| compound | system | theory | remark | absolute IR intensity A per cell (E-field perpendicular to the surface) [km/mol] |
|---|---|---|---|---|
| α-cristobalite SiO₂(101) slab bearing 4.9 single silanols (≡Si-OH) per square nanometer of surface | band of the O-H stretch of OH bonded to Si (one mode per cell) at the reacting site after the step O-HfCl3* + H2O2 → O-HfCl2(OOH)* + HCl (earlier: HfCl4 binds at O-H and loses Cl as HCl), slab model with a cell area of 1.6 nm² | HSE06-D3(BJ) | not checked against measurements; the product may have lower forms | 6.1 |